Within r²SCAN+rVV10, the band of the symmetric Si-C stretch of CH3 bonded to Si (one mode per cell) at the reacting site after the step O-H* + SiMe3(NMe2) → O-SiMe3* + HNMe2 on α-cristobalite SiO2(101) with 2.4 OSiMe3 and 2.4 OH per nm² (1.6 nm² cell) (remark: such values missed their lab check in r2SCAN+rVV10; one of several forms of this termination; the product may have lower forms; less sure, as it couples to atoms that were held) is found to have a harmonic frequency of 605 1/cm and a harmonic frequency ω of the deuterated analog (D for H) of 550 1/cm. The band of the antisymmetric N-H stretch of weakly hydrogen-bonded NH2 bonded to Si (4 modes per cell) at the reacting site before the step N-H* + HfCl4 → N-HfCl3* + HCl on (0001) surface of β-Si3N4 bearing 6.0 NH2 and 6.0 NH per square nanometer (slab model with a cell area of 1.5 nm²) was studied in PBEsol (remark: such values missed their lab check in r2SCAN+rVV10), where its mean harmonic wavenumber weighted by IR intensity equals 3509 1/cm. The band of the bend of GeH bonded to three Ge (4 modes per cell) beside the reacting site before the step BH3(g) → BH2* + H* (at two bonded surface atoms (bare Ge and bare Ge)) on otherwise H-covered Ge(110) (1.4 nm² cell) was studied in r²SCAN+rVV10, where its mean harmonic wavenumber weighted by IR intensity equals 578 1/cm and its harmonic frequency ω of the deuterated analog (D for H) equals 413 1/cm. Within PBEsol, the band of the bend of OH bonded to two Al (mixed with the bend of OH bonded to two Al and Mo; the 4th highest in wavenumber of 7 such; one mode per cell) at the reacting site before the step O-H* + (O)2MoF4* → (O)3MoF3* + HF (earlier: MoF6 binds at O-H and loses F as HF, then the grafted group loses F as HF to another O-H) on hydroxylated α-Al2O3(0001), with 15.3 bridging OH per nm² (1.4 nm² cell) (remark: such values missed their lab check in r2SCAN+rVV10) is found to have a harmonic frequency of 848 1/cm. A defect pair of beryllium on the silicon site and phosphorus on the silicon site in 4H-SiC (4H polytype, charge 0, C1 symmetry, local vibrational mode: the 3rd highest of 3, mainly a stretch of C-Be, in a phonon gap) was studied in HSE06 at r²SCAN's lattice (remark: its lab check passed, but had no case like this), where its harmonic vibrational frequency equals 689 1/cm. A gain peak (mostly the Si-H stretch of SiH bonded to three Si) in the infrared difference spectrum (after less before, reacting groups only, field normal to the surface, 20 cm-1 line width) of the step B2H6(g) → BH3* + BH3(g) (at two neighbouring top atoms (bare Si and bare Si)) on otherwise hydrogen-terminated Si(111) surface (slab model with a cell area of 1.2 nm²) was studied in r²SCAN+rVV10 (remark: the product may have lower forms), where its harmonic frequency equals 2177 1/cm. A defect pair of an oxygen-site vacancy and hydrogen in an interstitial position in hafnium oxide HfO2 in #29 (charge -3, at a 3-fold site of O, C1 symmetry, local vibrational mode: the highest of 3) was studied in r2SCAN (remark: the structure may be metastable in r2SCAN), where its harmonic vibrational frequency equals 1865 1/cm and its harmonic frequency with the defect's H replaced by D equals 1325 1/cm. Within rev-vdW-DF2, the band of the skeletal bend at N bonded to two C and two Mo (mixed with the skeletal bend at Mo bonded to 10 Mo and N; one mode per cell) at the reacting site after the step SiH3(NiPr2) → SiH3* + NiPr2* on pristine Mo(110) slab (slab model with a cell area of 1.1 nm²) (remark: such values missed their lab check in r2SCAN+rVV10; the product may have lower forms) is found to have a harmonic frequency of 562 1/cm. The band of the symmetric C-H stretch of CH3 bonded to N (3 modes per cell) at the reacting site after the step Ta(NMe2)5 → Ta(NMe2)4* + NMe2* on pristine Ru(0001) slab (slab model with a cell area of 1.0 nm²) was studied in r²SCAN+rVV10 (remark: such values missed their lab check in r2SCAN+rVV10; the product may have lower forms), where its mean harmonic wavenumber weighted by IR intensity equals 2913 1/cm, its ν_anh (Morse estimate) equals 2780 1/cm and its harmonic frequency ω of the deuterated analog (D for H) equals 2097 1/cm. The band of the O-H stretch of OH bonded to Hf and two Zr (one mode per cell) at the reacting site after the step O-H* + O-HfCl3* → (O)2HfCl2* + HCl (earlier: HfCl4 binds at O-H and loses Cl as HCl) on hydroxylated monoclinic ZrO2(-111) (bridging OH density 4.5 nm⁻²) (slab model with a cell area of 1.3 nm²) was studied in rev-vdW-DF2 (remark: such values missed their lab check in r2SCAN+rVV10; the product may have lower forms), where its harmonic frequency equals 3601 1/cm. A defect pair of sodium on the tin site and hydrogen in an interstitial position in romarchite (SnO) (charge 0, C1 symmetry, local vibrational mode: the 2nd highest of 3, a bend or wag of H across its bond to O) was studied in r2SCAN, where its harmonic vibrational frequency equals 922 1/cm, its harmonic frequency with the defect's H replaced by D equals 668 1/cm and its harmonic LVM frequency with one ¹⁶O located 0.98 Å from the defect H replaced by ¹⁸O equals 920 1/cm. Within rev-vdW-DF2, the band of the antisymmetric Hf-N stretch of N bonded to two C and Hf (mixed with the rock of CH3 bonded to C; one mode per cell) at the reacting site after the step Si-H* + Hf(NEtMe)4 → Si-Hf(NEtMe)3* + HNEtMe on hydrogen-terminated Si0.5Ge0.5(100) (2×1 reconstruction, one hydrogen atom at each end of every dimer) (slab model with a cell area of 1.2 nm²) (remark: one random arrangement of the alloy; the product may have lower forms) is found to have a harmonic frequency of 563 1/cm.